Simulation summary

PBEsol on r2SCAN geometries run on m-HfO2(010) between two Mo(110) contacts (5.6 extra O/nm²), interstitial O (1.5 Å outside the electrode's outer plane; nearest its centre are O at 0.0 Å, Hf at 2.0 Å and Mo at 2.0 Å) in a stack (remark: atoms' shifts narrowly missed their lab check; one small model of the interface) finished: defect-induced initial-state Hf 4f core-level shift for one atom 3.4 Å from the defect center = 0.01 eV, defect-induced initial-state O 1s core-level shift for one atom 3.5 Å from the defect center = 0.01 eV, defect-induced initial-state Mo 3d core-level shift for one atom 3.6 Å from the defect center = -0.01 eV, defect-induced initial-state O 1s core-level shift for one atom 3.6 Å from the defect center = 0.05 eV